Within SevenNet-l3i5 (machine-learned potential), InAl2As3 in P3m1 (+0.8% uniaxial strain along [0001]) (remark: without LO-TO splitting) is found to have a highest Γ-point phonon frequency of 337 cm-1. Within RPBE, berlinite AlPO4 in P3221 (at 5 GPa) (remark: doubtful) is found to have a hole eff. mass (directional harmonic avg.) of 4.934 mₑ.